formula; space group; case; theory; remark; result
alpha-Al2O3; -; selenium replacing oxygen, uncharged defects, mean over crystal directions; r²SCAN + T-matrix and Boltzmann transport; this method missed its lab check; "lattice thermal conductivity κL (300 K, 1e17 defects/cm³) 39.5 W/m·K; lattice thermal conductivity at 300 K for a defect concentration of 1 × 10¹⁸ cm⁻³ 39.3 W/m·K; lattice thermal conductivity at 300 K for a defect concentration of 1 × 10¹⁹ cm⁻³ 37.5 W/m·K; lattice thermal conductivity κL (300 K, 1e20 defects/cm³) 28.0 W/m·K; κph (T = 300 K, n_def = 1 × 10²¹ cm⁻³) 13.7 W/m·K"
4H-SiC; P63mc; bismuth replacing carbon, 4H phase, defect on the C h site, charge state +1, without free-carrier scattering, orientationally averaged; HSE06 (partly with r²SCAN force constants) + T-matrix and Boltzmann transport; "the same calculation in r2SCAN missed its lab check on dopants that give free carriers; the defect's scattering is probably a little low; rough, as it's largely extrapolated to long waves; from a small supercell, whose images affect the defect strongly"; κph (T = 300 K, n_def = 1 × 10²¹ cm⁻³) 32.5 W/m·K
beta-Si3N4; -; zinc replacing silicon, 1×10²⁰ cm⁻³ of defects in the -2 charge state, neglecting phonon-carrier scattering; HSE06 (partly with r²SCAN force constants) + T-matrix and Boltzmann transport; "the same calculation in r2SCAN missed its lab check on dopants that give free carriers; the defect's scattering is probably a little low; may not be converged in the phonon mesh; this method makes the pure crystal's conductivity far too high"; "lattice thermal conductivity perpendicular to the c axis at 300 K 62.3 W/m·K; lattice contribution to the thermal conductivity in the c direction at 300 K 108 W/m·K"
ZnInGaO4; R3m; aluminum replacing zinc, ordered structure, charge state +1, phonon-carrier scattering neglected, defect concentration 1×10²⁰ cm⁻³, directionally averaged; HSE06 (partly with r²SCAN force constants) + T-matrix and Boltzmann transport; "the same calculation in r2SCAN missed its lab check on dopants that give free carriers; the real, disordered material conducts heat much less well"; phonon thermal conductivity at 300 K with the defect's mass mismatch but unchanged force constants 24.3 W/m·K
wurtzite GaN; P63mc; Y on Ga's site, neutral, averaged over directions; PBEsol (partly with r²SCAN force constants) + T-matrix and Boltzmann transport; "the same calculation in r2SCAN missed its lab check; from a small supercell, whose images affect the defect strongly"; "lattice thermal conductivity κL (300 K, 1e17 defects/cm³) 224 W/m·K; lattice thermal conductivity at 300 K for a defect concentration of 1 × 10¹⁸ cm⁻³ 221 W/m·K; lattice thermal conductivity at 300 K for a defect concentration of 1 × 10¹⁹ cm⁻³ 196 W/m·K; lattice thermal conductivity κL (300 K, 1e20 defects/cm³) 120 W/m·K; κph (T = 300 K, n_def = 1 × 10²¹ cm⁻³) 42.8 W/m·K"
bixbyite In2O3; Ia-3; zirconium replacing indium, 1 × 10²⁰ cm⁻³ defects in the +1 charge state on C2 indium sites, excluding phonon scattering by free carriers; PBEsol (partly with r²SCAN force constants) + T-matrix and Boltzmann transport; "the same calculation in r2SCAN missed its lab check on dopants that give free carriers; the defect's scattering is probably a little low"; "LTC at 300 K with a 20 nm boundary MFP 3.53 W/m·K; LTC at 300 K with a 100 nm boundary MFP 5.94 W/m·K; LTC at 300 K with a 1000 nm boundary MFP 10.0 W/m·K"
AlN; -; sodium at an interstitial site, +1 charge state, 1 × 10²⁰ defects per cm³, excluding scattering by free carriers, isotropic average; PBEsol (partly with r²SCAN force constants) + T-matrix and Boltzmann transport; "the same calculation in r2SCAN missed its lab check on dopants that give free carriers; the defect's scattering is probably a little low"; "LTC at 300 K with a 20 nm boundary MFP 27.1 W/m·K; LTC at 300 K with a 100 nm boundary MFP 59.7 W/m·K; LTC at 300 K with a 1000 nm boundary MFP 118 W/m·K"
beta-Ga2O3; -; yttrium replacing gallium, Ga(oct) site, charge state 0, [defect] = 1 × 10²⁰ cm⁻³, axes labelled so that b < c < a; HSE06 (partly with r²SCAN force constants) + T-matrix and Boltzmann transport; the same calculation in r2SCAN missed its lab check; "κL along a at 300 K 10.7 W/m·K; lattice contribution to the thermal conductivity along [010] at 300 K 17.0 W/m·K; lattice thermal conductivity perpendicular to the ab plane at 300 K 14.0 W/m·K"
zinc-blende BN; -; hafnium replacing boron, 1×10²⁰ cm⁻³ of defects in the +1 charge state, neglecting phonon-carrier scattering; HSE06 (partly with r²SCAN force constants) + T-matrix and Boltzmann transport; "the same calculation in r2SCAN missed its lab check on dopants that give free carriers; the defect's scattering is probably a little low; from a small supercell, whose images affect the defect strongly"; κ_lat at 300 K with the defect modeled as a pure force-constant perturbation 330 W/m·K
zinc-blende AlP; -; antimony replacing aluminum, 1×10²⁰ cm⁻³ of defects in the +2 charge state, neglecting phonon-carrier scattering; HSE06 (partly with r²SCAN force constants) + T-matrix and Boltzmann transport; "the same calculation in r2SCAN missed its lab check on dopants that give free carriers; the defect's scattering is probably a little low"; κ_lat at 300 K with the defect modeled as a pure force-constant perturbation 86.6 W/m·K
zinc-blende GeSi; -; manganese replacing silicon, chemically ordered model, uncharged defects at 1E20/cm³, 3 unpaired e⁻ per defect; r²SCAN + T-matrix and Boltzmann transport; "this method missed its lab check; leaves out scattering by the defect's spin or reorientation; rough, as its electronic state depends on the k-points; the real, disordered material conducts heat much less well; sensitive to a small gap between the defect's levels"; "LTC at 300 K with a 20 nm boundary MFP 6.81 W/m·K; LTC at 300 K with a 100 nm boundary MFP 12.1 W/m·K; LTC at 300 K with a 1000 nm boundary MFP 17.9 W/m·K"
zinc-blende GaAs; F-43m; Ba on Ga's site, charge -1, Ba relaxed off the site, no free-carrier scattering; HSE06 (partly with r²SCAN force constants) + T-matrix and Boltzmann transport; "the same calculation in r2SCAN missed its lab check on dopants that give free carriers; the defect's scattering is probably a little low; from a small supercell, whose images affect the defect strongly; rough, as an atom is too loosely held to be harmonic"; "lattice thermal conductivity κL (300 K, 1e17 defects/cm³) 45.9 W/m·K; lattice thermal conductivity at 300 K for a defect concentration of 1 × 10¹⁸ cm⁻³ 43.7 W/m·K; lattice thermal conductivity at 300 K for a defect concentration of 1 × 10¹⁹ cm⁻³ 33.4 W/m·K; lattice thermal conductivity κL (300 K, 1e20 defects/cm³) 15.0 W/m·K; κph (T = 300 K, n_def = 1 × 10²¹ cm⁻³) 4.22 W/m·K"